Within HSE06 on r2SCAN geometries, an O atom (bonded to 4 Zn; to 1 In and 3 Zn without the defect; 3.88 Å from the defect) at an O vacancy (charge +2; the missing O was bonded to 1 In and 3 Zn; nearest metals Zn at 2.0 Å, Zn at 2.3 Å, In at 2.6 Å, Zn at 2.7 Å and Zn at 3.3 Å) in amorphous In-Zn oxide (In:Zn = 1:3) (remark: such values missed their lab check; a learned potential made the glass) is found to have a NQCC C_Q for ¹⁷O of -3.11 MHz.
An O atom (bonded to 1 In and 2 Ga at 1.84 to 2.27 Å) in amorphous InGaZnO_x (In/Ga/Zn molar ratio 2/3/1) (pristine, quenched model 1) was studied in LAK on r2SCAN geometries (remark: such values missed their lab check; a learned potential made the glass), where its NQCC C_Q for ¹⁷O equals 4.02 MHz.
Within HSE06 on r2SCAN geometries, an O atom (bonded to 1 In and 3 Zn; 3.56 Å from the defect) at an O vacancy (charge +2; the missing O was bonded to 1 In, 1 Ga and 1 Zn; nearest metals In at 2.3 Å, Zn at 2.4 Å, Ga at 2.8 Å, In at 3.1 Å and Ga at 3.4 Å) in amorphous InGaZnO4 of low density (5.24 g/cm³) (remark: such values missed their lab check; a learned potential made the glass) is found to have a NQCC C_Q for ¹⁷O of 3.59 MHz.
An O atom (bonded to 2 In and 1 Zn; to 2 In and 2 Zn without the defect; 3.11 Å from the defect) at an O vacancy (charge +2; the missing O was bonded to 3 In and 1 Zn; nearest metals Zn at 1.9 Å, In at 2.3 Å, In at 2.4 Å, In at 2.6 Å and In at 3.4 Å) in amorphous InGaZnO_x (In/Ga/Zn molar ratio 3/1/2) was studied in HSE06 on r2SCAN geometries (remark: such values missed their lab check; a learned potential made the glass; includes a lasting rearrangement of the glass), where its NQCC C_Q for ¹⁷O equals 5.35 MHz.
An O atom (bonded to 4 In at 2.15 to 2.31 Å) in amorphous indium gallium oxide with an atomic In:Ga ratio of 3:1 (pristine, quenched model 3) was studied in LAK on r2SCAN geometries (remark: such values missed their lab check; a learned potential made the glass), where its NQCC C_Q for ¹⁷O equals 2.03 MHz.
Within LAK on r2SCAN geometries, an O atom (bonded to 4 In at 2.10 to 2.36 Å) in amorphous In2O3 (a-In2O3) (pristine, quenched model 4) (remark: such values missed their lab check; a learned potential made the glass) is found to have a NQCC C_Q for ¹⁷O of 2.38 MHz.
An O atom (bonded to 1 In and 2 Ga at 1.89 to 2.05 Å) in amorphous In-Ga-Zn oxide (In:Ga:Zn = 2:1:1) (defect-free, quenched sample 4) was studied in LAK on r2SCAN geometries (remark: such values missed their lab check; a learned potential made the glass), where its NQCC C_Q for ¹⁷O equals 3.64 MHz.
An O atom (bonded to 1 In, 1 Ga and 1 Zn; to 2 In, 1 Ga and 1 Zn without the defect; 3.18 Å from the defect) at an O vacancy holding one H (charge -1; as H on metal; the missing O was bonded to 2 In, 1 Ga and 1 Zn; nearest metals In at 2.0 Å, Zn at 2.0 Å, Ga at 2.5 Å, In at 2.6 Å and Zn at 3.1 Å) in amorphous InGaZnO_x (In/Ga/Zn molar ratio 1/3/6) was studied in LAK on r2SCAN geometries (remark: such values missed their lab check; a learned potential made the glass; the structure isn't a minimum in HSE06; metals trap two of the electrons, and in HSE06 such forms are almost never as stable as charge +1; includes a lasting rearrangement of the glass; the sign means little, as η is near 1), where its NQCC C_Q for ¹⁷O equals -3.55 MHz.
Within LAK on r2SCAN geometries, an O atom (bonded to 1 Ga and 2 Zn; 3.82 Å from the defect) at an O vacancy holding one H (charge +1; as H on metal; the missing O was bonded to 1 In, 1 Ga and 2 Zn; nearest metals Ga at 1.7 Å, Zn at 2.1 Å, Zn at 2.3 Å, In at 2.8 Å and Ga at 3.5 Å) in amorphous InGaZnO_x (In/Ga/Zn molar ratio 1/3/2) (remark: such values missed their lab check; a learned potential made the glass) is found to have a NQCC C_Q for ¹⁷O of 4.61 MHz.
Within LAK on r2SCAN geometries, an O atom (bonded to 2 In, 1 Ga and 1 Zn; 3.78 Å from the defect) at interstitial H (charge -1; as a hydroxyl; nearest metals Zn at 2.3 Å, Ga at 2.4 Å, Ga at 2.4 Å, In at 2.8 Å and In at 2.9 Å) in amorphous InGaZnO_x (In/Ga/Zn molar ratio 2/2/1) (remark: such values missed their lab check; a learned potential made the glass; it may ionize in a larger cell; metals trap two of the electrons, and in HSE06 such forms are almost never as stable as charge +1) is found to have a NQCC C_Q for ¹⁷O of -2.41 MHz.
Within HSE06 on r2SCAN geometries, an O atom (bonded to 4 In; 3.01 Å from the defect) at interstitial H (charge +1; as a hydroxyl; nearest metals Zn at 2.3 Å, Zn at 2.6 Å, Zn at 2.7 Å, In at 2.8 Å and In at 2.8 Å) in amorphous InGaZnO_x (In/Ga/Zn molar ratio 4/2/3) (remark: such values missed their lab check; a learned potential made the glass) is found to have a NQCC C_Q for ¹⁷O of 1.94 MHz.
An O atom (bonded to 2 In and 2 Zn; 3.16 Å from the defect) at interstitial H (charge -1; as H on metal; nearest metals Zn at 1.7 Å, Zn at 1.9 Å, In at 2.2 Å, Zn at 2.7 Å and Ga at 3.5 Å) in amorphous InGaZnO_x (In/Ga/Zn molar ratio 1/1/2) was studied in HSE06 on r2SCAN geometries (remark: such values missed their lab check; a learned potential made the glass; usually not the lowest form at this charge), where its NQCC C_Q for ¹⁷O equals 2.00 MHz.
An O atom (bonded to 2 Ga and 1 Zn at 1.82 to 1.91 Å) in amorphous InGaZnO_x (In/Ga/Zn molar ratio 3/1/1) (pristine, quenched model 3) was studied in LAK on r2SCAN geometries (remark: such values missed their lab check; a learned potential made the glass), where its NQCC C_Q for ¹⁷O equals 4.25 MHz.